First-principles data

Formula & Theory & Interface energy E$_{int}$ [J/m2] \\
\hline
W/BP(110) interface & r2SCAN meta-GGA & 2.24 \\
Au/CdSe(10-10) interface & r2SCAN meta-GGA & 0.525 \\
ZrSi$_2$/InAs(100) interface & r2SCAN meta-GGA & 0.0704 \\
CaSi/SiGe(110) interface & r2SCAN meta-GGA & 0.552 \\